Computed values

Compound  Symmetry  Theory  Remark  ω_max(Γ) [1/cm]
Fe1 Ni1 Si2  P2₁  PET-OMat-S (machine-learned potential)  without LO-TO splitting  446
In2GaAlSb4  P3m1  MACE-MPA-0 (machine-learned potential)  without LO-TO splitting  286
Pb5S2Se3  I4/mmm  MACE-MPA-0 (machine-learned potential)  without LO-TO splitting  221
HfZrSi2  Pmn21  PET-OMAD-S (machine-learned potential)  without LO-TO splitting  396
Fe2 N3 V1  P3m1  MACE-MPA-0 (machine-learned potential)  without LO-TO splitting  443
InGaS2  R3m  PBE+D3(BJ)  without LO-TO splitting  328
Co1 Fe1 Mn2  Immm  MEAM (force field)  without LO-TO splitting  286
Ge1 Si1 Ti2  P2₁/m  DFT-PBEsol  without LO-TO splitting  455
Cr1 Si4 W1  Cmmm  PET-OMat-S (machine-learned potential)  without LO-TO splitting  462
Ge1 Si1 W1  I4mm  DFT-PBEsol  without LO-TO splitting  369
Al4 In1 Sb5  R3m  PET-OMat-S (machine-learned potential)  without LO-TO splitting  314
CoCu  P63/mmc  MEAM (force field)  without LO-TO splitting  229
Ag4 Li2 Mg1 Zn1  R3̄m  PET-OMAD-S (machine-learned potential)  without LO-TO splitting  356
Br4 Mg1 Zn1  P2/m  PET-MAD-S 1.6+D3(BJ) (machine-learned potential)  without LO-TO splitting  287
Pb4 S2 Se1 Te1  C2/m  PET-OMat-S (machine-learned potential)  without LO-TO splitting  175
Sb4 Se3 Te3  C2/m  DFT-PBE  without LO-TO splitting  183